{"compound": "6R-TaS2", "system": "neutral vacant S site (site 2 of 4), 24-atom cell", "method": "r2SCAN+SOC", "average DOS within approximately ±0.4 eV of the Fermi level [states/eV per atom]": 0.398}
{"compound": "ordered Zr0.5Ti0.5Si", "space_group": "Pmn2_1", "system": "Al atom occupying a Si lattice site (next to 2 Si, 3 Ti and 4 Zr), 1 in 16", "method": "GGA-PBEsol", "average DOS within approximately ±0.4 eV of the Fermi level [states/eV per atom]": 0.388}
{"compound": "Fe2As", "space_group": "P4/nmm", "system": "Mn atom occupying a Fe lattice site (12-fold site), 1 in 16", "method": "r²SCAN", "average DOS within approximately ±0.4 eV of the Fermi level [states/eV per atom]": 0.770, "spin polarization near E_F [%]": -32.14, "M_tot per cell [μ_B]": 39.83, "largest local magnetic moment (spin contribution) [μ_B]": 2.747}
{"compound": "Ti3CrFe4S8", "space_group": "P-3m1", "method": "DFT-LDA", "average DOS within approximately ±0.4 eV of the Fermi level [states/eV per atom]": 0.933, "spin polarization near E_F [%]": -42.34, "largest local magnetic moment (spin contribution) [μ_B]": 2.505}
{"compound": "Na4MgAu", "space_group": "I422", "method": "GGA-PBE", "average DOS within approximately ±0.4 eV of the Fermi level [states/eV per atom]": 0.374}
{"compound": "VMnAlC", "space_group": "P-6m2", "system": "Sn atom occupying an Al lattice site (next to 6 Al and 6 Mn), 25% Sn", "method": "GGA-PBE", "average DOS within approximately ±0.4 eV of the Fermi level [states/eV per atom]": 0.775, "spin polarization near E_F [%]": 4.22, "M_tot per cell [μ_B]": 5.888, "largest local magnetic moment (spin contribution) [μ_B]": 1.502}
{"compound": "Fe2AlO4 spinel", "method": "GGA-PBEsol", "remark": "doubtful", "average DOS within approximately ±0.4 eV of the Fermi level [states/eV per atom]": 0.391, "spin polarization near E_F [%]": -83.54}
{"compound": "Zr3N2", "space_group": "R-3c", "system": "Sn atom occupying a Zr lattice site, 16.7% Sn", "method": "GGA-PBEsol", "average DOS within approximately ±0.4 eV of the Fermi level [states/eV per atom]": 0.392}
{"compound": "HfNbTi2O8", "space_group": "Pmmm", "system": "neutral vacant O site (next to 1 Nb and 2 Ti), 36-atom cell", "method": "r²SCAN", "average DOS within approximately ±0.4 eV of the Fermi level [states/eV per atom]": 0.224}
{"compound": "Tl", "space_group": "P6_3/mmc", "system": "substitutional In, under -1% of biaxial strain in the (0001) plane, 1 in 36", "method": "r²SCAN", "average DOS within approximately ±0.4 eV of the Fermi level [states/eV per atom]": 0.436}
{"compound": "Mo2CuNiAl8", "space_group": "P4/mmm", "method": "DFT-LDA", "average DOS within approximately ±0.4 eV of the Fermi level [states/eV per atom]": 0.190}
{"compound": "ordered LaAl1.5In0.5", "space_group": "Pmm2", "method": "r²SCAN", "average DOS within approximately ±0.4 eV of the Fermi level [states/eV per atom]": 0.484}
{"compound": "HfZr2TiN4", "space_group": "Pmm2", "system": "neutral Zr vacancy (site 1 of 2), 32-atom cell", "method": "r²SCAN", "average DOS within approximately ±0.4 eV of the Fermi level [states/eV per atom]": 0.292}
{"compound": "TaW", "space_group": "P2/m", "system": "V substituting for Ta (next to 2 Ta and 6 W), 1 in 16", "method": "GGA-PBEsol", "average DOS within approximately ±0.4 eV of the Fermi level [states/eV per atom]": 0.742}
{"compound": "AlBNAs", "space_group": "P1", "system": "neutral vacant Al site, 36-atom cell", "method": "r²SCAN", "average DOS within approximately ±0.4 eV of the Fermi level [states/eV per atom]": 0.138}
{"compound": "BiPd", "space_group": "P6_3/mmc", "method": "r²SCAN", "average DOS within approximately ±0.4 eV of the Fermi level [states/eV per atom]": 0.465}
{"compound": "ordered Zr0.4Ti0.6N", "space_group": "R-3m", "method": "GGA-PBEsol", "average DOS within approximately ±0.4 eV of the Fermi level [states/eV per atom]": 0.370}
{"compound": "Nb", "space_group": "Im-3m", "method": "LAK", "average DOS within approximately ±0.4 eV of the Fermi level [states/eV per atom]": 1.401}
{"compound": "ordered Ta0.25Nb0.75", "space_group": "Fm-3m", "system": "neutral vacant Ta site, 32-atom cell", "method": "GGA-PBE", "average DOS within approximately ±0.4 eV of the Fermi level [states/eV per atom]": 1.256}
{"compound": "MgB2Si2", "space_group": "P2_1/c", "method": "GGA-PBEsol", "average DOS within approximately ±0.4 eV of the Fermi level [states/eV per atom]": 0.286}
{"compound": "Ti2GaAs3", "space_group": "P-6m2", "system": "Cd atom occupying a Ga lattice site, 1 in 4", "method": "DFT-LDA", "average DOS within approximately ±0.4 eV of the Fermi level [states/eV per atom]": 0.524}
{"compound": "ScMg2", "space_group": "I4_1/amd", "system": "In atom occupying a Mg lattice site (next to 7 Mg and 7 Sc), 12.5% In", "method": "r²SCAN", "average DOS within approximately ±0.4 eV of the Fermi level [states/eV per atom]": 0.848}
{"compound": "MnPd2Li", "space_group": "Fm-3m", "system": "neutral Mn-on-Pd antisite defect, 32-atom cell", "method": "r²SCAN", "average DOS within approximately ±0.4 eV of the Fermi level [states/eV per atom]": 0.291, "spin polarization near E_F [%]": -21.37, "M_tot per cell [μ_B]": 40.19, "largest local magnetic moment (spin contribution) [μ_B]": 4.043}
{"compound": "VCuO4", "space_group": "Imma", "system": "Cr atom occupying a vanadium lattice site, 25% Cr", "method": "DFT-LDA", "average DOS within approximately ±0.4 eV of the Fermi level [states/eV per atom]": 0.354, "M_tot per cell [μ_B]": 0.000, "largest local magnetic moment (spin contribution) [μ_B]": 0.000}
{"compound": "ordered Be5Hf0.5Zr0.5", "space_group": "P6/mmm", "system": "neutral vacant Be site (site 3 of 3), 36-atom cell", "method": "GGA-PBEsol", "average DOS within approximately ±0.4 eV of the Fermi level [states/eV per atom]": 0.304}
{"compound": "Ni2Si", "space_group": "Pnma", "method": "GGA-PBEsol", "average DOS within approximately ±0.4 eV of the Fermi level [states/eV per atom]": 0.414}
{"compound": "tetragonal Pt2Si", "method": "GGA-PBE", "average DOS within approximately ±0.4 eV of the Fermi level [states/eV per atom]": 0.279}
{"compound": "Cu2MnGaTe4", "space_group": "I-4", "system": "Sn atom occupying a Ga lattice site, 1 in 4", "method": "GGA-PBEsol", "average DOS within approximately ±0.4 eV of the Fermi level [states/eV per atom]": 0.285, "spin polarization near E_F [%]": 60.75, "M_tot per cell [μ_B]": 16.99, "largest local magnetic moment (spin contribution) [μ_B]": 3.842}
{"compound": "GaGe2SbTe5", "space_group": "P3m1", "system": "neutral Ga-on-Ge antisite defect (site 1 of 2), 36-atom cell", "method": "GGA-PBE", "average DOS within approximately ±0.4 eV of the Fermi level [states/eV per atom]": 0.361}
{"compound": "In2NAs", "space_group": "P3m1", "method": "RPBE", "average DOS within approximately ±0.4 eV of the Fermi level [states/eV per atom]": 0.183}
{"compound": "Ga3AsSb2", "space_group": "P3m1", "method": "GGA-PBE", "average DOS within approximately ±0.4 eV of the Fermi level [states/eV per atom]": 0.052}
{"compound": "CoAl", "space_group": "P63/mmc", "method": "GGA-PBEsol", "average DOS within approximately ±0.4 eV of the Fermi level [states/eV per atom]": 0.896, "spin polarization near E_F [%]": -26.62, "largest local magnetic moment (spin contribution) [μ_B]": 0.577}